Computed values

- C diffusion along the Σ3 (111)[1-10] symmetric tilt grain boundary in bcc Mo: RPBE (remark: the same calculation in r2SCAN missed its lab check) E_segr vs the solute in its ground-state site in bulk Mo (<0 = bound) -2.22 eV